First-principles data

HSE06 predicts that the W-Zr pair (WHf–ZrHf) in monoclinic hafnium oxide (charge 0, spin 1, about C1 symmetry, nucleus: Zr with 7 O at 2.04 to 2.27 Å, part of the defect, 3.91 Å from the atom with the most spin) (remark: hardly checked against measurements for such a metal; the isotropic part lacks core polarization) has a ⁹¹Zr dipolar hyperfine term T (A∥ = a_iso + 2T) of 0.29 MHz.
PBEsol on HSE06 geometries predicts that the N-Ta pair (NO–TaHf) in ordered Hf₀.₅Zr₀.₅O₂ [Pc] (polar orthorhombic phase, Hf and Zr in alternate (001) planes, charge -1, spin 1/2, on the O site with 2 Hf and 2 Zr at a mean 2.19 Å, about C1 symmetry, nucleus: Zr with 7 O at 2.04 to 2.25 Å, 3.46 Å from the atom with the most spin) (remark: hardly checked against measurements for such a metal; the isotropic part lacks core polarization) has a ⁹¹Zr dipolar hyperfine term T (A∥ = a_iso + 2T) of 1.10 MHz.
DD-PBE0 on HSE06 geometries predicts that substitutional Ir on the Zr site (IrZr) in baddeleyite (zirconia) (charge +2, spin 3/2, about C1 symmetry, nucleus: Zr with 7 O at 2.04 to 2.25 Å, 3.23 Å from the atom with the most spin) (remark: hardly checked against measurements for such a metal; the isotropic part lacks core polarization) has a ⁹¹Zr dipolar hyperfine term T (A∥ = a_iso + 2T) of -1.05 MHz.